{"formula": "Nb (niobium metal)", "sg": "Im-3m, #229", "case": "impurity-diffusion jump of one hafnium atom into a neighboring niobium vacancy, migration path of 2.86 Å, initial-to-final site vector (0.5, 0.5, 0.5) in crystal coordinates", "xc": "PBEsol", "remark": "not checked against measurements", "activation barrier for the jump [eV]": 0.43}
{"formula": "Si(100)-(2×1) with the dangling bond of every dimer atom saturated by one Cl", "case": "C atom (in C6H10; bonded to 3 H and C; one of 2 alike) of reacted 3-hexyne (turned into C6H10Cl (with Cl from the slab, on Si)), 0.85 nm⁻² coverage", "xc": "HSE06 ΔSCF on r2SCAN+rVV10 geometries", "remark": "not checked against measurements; other products may be lower", "core-level C 1s binding-energy shift (relative to C bonded to 3 H and C in gaseous hexyne) [eV]": -0.71}
{"formula": "gas-phase dissociation YH(NHMe)2⁺ → Y(NHMe)2⁺ + H", "xc": "ωB97M-V//ωB97X-D3(BJ)", "remark": "not checked against measurements", "energy of dissociation at 0 K [eV]": 0.68}
{"formula": "bulk Si (Fd-3m) containing Bi_Si defects at a site fraction of 0.781% (3.9×10²⁰ cm⁻³)", "case": "neutral dopants on a regular lattice, r2SCAN cell of the dopant-free crystal, SOC off", "xc": "TASK on r2SCAN geometries", "remark": "not checked against measurements", "ΔEV on doping (host-core aligned) [eV]": -0.014, "valence-band-edge spectral weight after doping [%]": 99, "Bi contribution to the valence band maximum [%]": 1.6, "shift of the conduction band minimum on doping, referenced to the host atomic cores [eV]": -0.061, "band-unfolding weight of the CBM state [%]": 90, "Bi share of the CB edge [%]": 4.3}
{"formula": "zincblende SiGe", "case": "substitutional S impurity at the Si site (S_{Si}), ordered compound, not a random alloy, M_tot(q = +1) = 1 μB, M_tot(q = 0) = 0 μB", "xc": "r2SCAN", "remark": "such barriers missed their lab check, and real ones can be far lower", "Marcus barrier for electron capture in charge state +1 [eV]": 0.64, "height of the crossing point above the initial-state minimum in the configuration coordinate diagram, hole capture at q = 0 [eV]": 2.24, "Marcus barrier for hole capture in charge state 0 [eV]": 2.42}
{"formula": "Ba2TiO4", "sg": "Cmcm", "xc": "r2SCAN+rVV10 with PBEsol's Born charges and ε∞", "remark": "this method missed its lab check; functionals disagree over twofold along one direction; functionals give different space groups", "static dielectric constant κ (at 0 K)": 72.3}
{"formula": "bare Cu(111) versus methylated amorphous SiO2 (a model of SiOCH), with 2.8 Si-CH3 and 1.4 OH per nm²", "case": "initial uptake of (ethylcyclopentadienyl)(pyrrolyl)ruthenium after the inhibitor bis(dimethylamino)dimethylsilane (100 Pa; a layer with a one-molecule gap in each cell wherever it stays, which leaves SiOCH with none), precursor at 10 Pa", "xc": "transition-state theory on r2SCAN+rVV10 (no better than guessing on published processes)", "remark": "this method missed its lab check on sticking probabilities; first steps on ideal surfaces, not a film's selectivity; one patch of a glass that a learned potential made; the limits are for a further step that takes 1 s or no time; the slab may have a lower form; this approach missed its lab check on selectivity; uptake on Cu(111) may be too high", "lower limit of log_10[R_uptake(Cu(111))/R_uptake(SiOCH)] at 250 °C": 8.4, "upper limit of log10 of the uptake rate on Cu(111) over that on SiOCH at 250 °C": 11.4}
{"formula": "amorphous In-Ga-Zn-O (In:Ga:Zn = 1:1:4)", "case": "Zn atom (bonded to 5 O at 1.97 to 2.39 Å), quenched structure 4, no defects", "xc": "LAK on r2SCAN geometries", "remark": "such values missed their lab check; a learned potential made the glass", "C_Q (e²qQ/h) of ⁶⁷Zn [MHz]": 28.6}
{"formula": "O vacancy near the interface of HfO2/SiO2 on the (001) surface of Si", "case": "0.1 Å into the amorphous HfO2 from interface 2, the first interface of SiO2 with HfO2, at a site bonded to 2 Hf + 1 Si, Fermi level at the VBM of Si, against O2 molecules", "xc": "r2SCAN", "remark": "one site in one model; a nearby site is lower; a lower state of another sort isn't counted; not converged with the cell's size; not checked against measurements", "defect formation energy in charge state 0 [eV]": 5.71}
{"formula": "hydrogenated amorphous silicon carbon nitride (SiCN:H) with 39 at.% H (model composition Si36N22C28H54)", "case": "one He atom, lowest-energy interstitial site of one cell, centre 2.29 Å from the nearest pristine host atom, shortest contact with the host He···H 2.30 Å", "xc": "r2SCAN on r2SCAN+rVV10 geometries", "remark": "not checked against measurements; the glass is a bond-switching model", "incorporation energy relative to the isolated gas species (negative if bound) [eV]": 0.01}
{"formula": "LaNi2AsN", "sg": "Cmcm", "case": "r2SCAN structure, axes a < c < b", "xc": "r2SCAN + SOC", "mean Fermi velocity vF [×10⁵ m/s]": 2.94}
{"formula": "amorphous In-Ga-Zn-O (In:Ga:Zn = 1:3:2)", "case": "O atom (bonded to 2 Ga and 1 Zn; 3.71 Å from the defect) at interstitial H (charge -1; as H on metal; nearest metals Zn at 1.8 Å, In at 1.8 Å, Ga at 2.6 Å, Zn at 2.9 Å and Zn at 3.0 Å)", "xc": "r2SCAN", "remark": "such values missed their lab check; a learned potential made the glass; usually not the lowest form at this charge", "NQCC C_Q for ¹⁷O [MHz]": 5.03, "EFG tensor asymmetry": 0.25}
{"formula": "AlN (aluminium nitride)", "case": "Ge–C complex (Ge_{Al}–C_{N}), most stable configuration of each charge state", "xc": "HSE06", "remark": "not checked against measurements", "minimum principal component of the elastic dipole tensor for q = 0 (positive = expansive) [eV]": 5.0, "middle principal value of the elastic dipole tensor Pij at q = 0 (positive = expands the crystal) [eV]": 5.3, "maximum eigenvalue of the elastic dipole tensor Pij for q = 0 (positive = expansive) [eV]": 6.0}
{"formula": "breakup of surface-bound B2 into 2 adsorbed B on NbSi2(10-12) terminated by Si", "xc": "r2SCAN+rVV10//rev-vdW-DF2", "remark": "the same calculation in rev-vdW-DF2 missed its lab check; the surface itself rearranges; a lower path, on which other bonds change too, may exist", "activation energy from the adsorbed reactant [eV]": 0.95}
{"formula": "a-GaZnO (Ga:Zn = 1:2)", "case": "Ga atom (with a share of the trapped electrons; neighbours O at 1.92, 1.92 and 1.97 Å; nearest metal Zn at 2.57 Å; 1.65 Å from the defect) at an O vacancy (charge 0; the missing O was bonded to 1 Ga and 3 Zn; nearest metals Zn at 1.5 Å, Ga at 1.7 Å, Zn at 2.0 Å, Zn at 3.1 Å and Zn at 3.2 Å)", "xc": "r2SCAN", "remark": "a learned potential made the glass", "s-electron gain inside the atomic sphere vs. the same atom with no defect": 0.15}
{"formula": "dissociation of adsorbed COOH into adsorbed CO and OH on the Si-terminated CoSi2(111) surface", "xc": "r2SCAN+rVV10//rev-vdW-DF2", "remark": "the same calculation in rev-vdW-DF2 missed its lab check", "activation energy from the adsorbed reactant [eV]": 0.87}